Simulation summary

Calculations on tetragonal ordered Hf0.5Zr0.5Ir2Zn (No. 123) with DFT (PBEsol) (remark: doubtful) yield a density of states within about 0.4 eV of the Fermi level of 0.197 states/eV per atom. With hybrid DFT (HSE06), we obtain for Ge replacing Ga in tetragonal CaScGa (No. 129) (substituted fraction x = 1/8) (remark: doubtful: the average over energy may be far from the value at the Fermi level itself, and can even change the other way) a density of states within about 0.4 eV of the Fermi level of 0.311 states/eV per atom. Calculations on a neutral Pd antisite on the Mo site (next to 1 Mo and 11 Pd) in orthorhombic Mo3Pd13 (No. 38) (32-atom supercell) with DFT (PBEsol) yield a density of states within about 0.4 eV of the Fermi level of 0.981 states/eV per atom. With hybrid DFT (HSE06), we obtain for triclinic Ta2Ru5Al3 (No. 2) a density of states within about 0.4 eV of the Fermi level of 0.300 states/eV per atom. With hybrid DFT (HSE06), we obtain for tetragonal Pd10AgAu (No. 123) a density of states within about 0.4 eV of the Fermi level of 0.952 states/eV per atom. Calculations on a neutral vacancy on the N sublattice in cubic ZrTi3N (No. 221) (35-atom supercell) with hybrid DFT (HSE06) yield a density of states within about 0.4 eV of the Fermi level of 0.657 states/eV per atom. With r²SCAN-L, we obtain for CuSb (P21/m) a density of states within about 0.4 eV of the Fermi level of 0.419 states/eV per atom. With hybrid DFT (HSE06), we obtain for tetragonal IrPt6Ag (No. 123) a density of states within about 0.4 eV of the Fermi level of 0.860 states/eV per atom.